r²SCAN+rVV10 gives Ir2MoO7 [P42/mmc] a formation enthalpy of -1.18 eV atom⁻¹. r²SCAN+U+rVV10 predicts that ZnSbF6 [P-1] (no spin) has a formation enthalpy of -2.50 eV atom⁻¹. r²SCAN predicts that NiGe3 [Cmce] has a formation enthalpy of 0.06 eV atom⁻¹. r²SCAN gives TiNb4Te2S6 [P63/mmc] a formation enthalpy of -1.21 eV atom⁻¹. r²SCAN+U gives Fe11O16 [C2221] a formation enthalpy of -1.67 eV atom⁻¹. r²SCAN predicts that Rb6Sr6Lu6Ag2SnTe7O42 [R-3] has a formation enthalpy of -2.27 eV atom⁻¹. r²SCAN predicts that Sr2LaGaS5 [Ccce] has a formation enthalpy of -2.00 eV atom⁻¹. r²SCAN+rVV10 predicts that Ag2Zn3SiAs4 [Pmma] has a formation enthalpy of -0.12 eV atom⁻¹. r²SCAN+rVV10 predicts that MnC6O2N10H8 [Aea2] has a formation enthalpy of -0.21 eV atom⁻¹. r²SCAN+rVV10 gives Fe3TaSe5 [P21/m] a formation enthalpy of -0.54 eV atom⁻¹. r²SCAN predicts that Ag2CrSi [P4/nmm] has a formation enthalpy of -0.05 eV atom⁻¹. r²SCAN predicts that GaZr3N5 [Cmc21] has a formation enthalpy of -1.48 eV atom⁻¹. r²SCAN gives MgNpRuO6 [Cmm2] a formation enthalpy of -2.40 eV atom⁻¹. r²SCAN+rVV10 gives Pt2IrO6 [P-31m] a formation enthalpy of -0.62 eV atom⁻¹. r²SCAN+U predicts that CdFe2Mo2O10 [P21/c] has a formation enthalpy of -1.75 eV atom⁻¹. r²SCAN gives Li8RhS6 [R-3] a formation enthalpy of -1.18 eV atom⁻¹. r²SCAN gives Mo4Si [R-3m] a formation enthalpy of -0.15 eV atom⁻¹. r²SCAN gives Fe3Co4Sb [P4/mmm] a formation enthalpy of -0.08 eV atom⁻¹. PBE0 gives SrSiF6 [R-3] a formation enthalpy of -3.69 eV atom⁻¹. r²SCAN+rVV10 predicts that YNbF6 [P21/m] has a formation enthalpy of -3.78 eV atom⁻¹. r²SCAN+U predicts that CrNbF6 [I4/mmm] has a formation enthalpy of -3.05 eV atom⁻¹. r²SCAN+U+rVV10 gives RuIrO5 [C2221] a formation enthalpy of -0.81 eV atom⁻¹. r²SCAN+rVV10 predicts that Hf2S5 [P21/m] has a formation enthalpy of -1.57 eV atom⁻¹. r²SCAN+rVV10 predicts that AgGeSb2 [Cc] has a formation enthalpy of 0.06 eV atom⁻¹.